Calculated properties

Q: What does r2SCAN+rVV10 give for SnS-type monolayer SnS (at -2% strain along the zigzag axis with the other axis held, uniform polarization reversal at fixed lattice, at the transition state) (remark: not checked against measurements)?
A: The shortest Sn-S distance (Sn with 5 neighbors) is 2.54 Å and the longest Sn-S distance (Sn with 5 neighbors) is 3.19 Å.